{"formula": "low-density amorphous InGaZnO4 (5.24 g/cm³)", "case": "O atom (bonded to 1 In and 2 Ga; 3.12 Å from the defect) at an O vacancy (charge +2; the missing O was bonded to 2 In and 1 Ga; nearest metals In at 2.4 Å, Ga at 2.5 Å, In at 2.6 Å, Ga at 3.2 Å and In at 3.4 Å)", "xc": "LAK on r2SCAN geometries", "remark": "such values missed their lab check; a learned potential made the glass", "¹⁷O C_Q [MHz]": 5.13}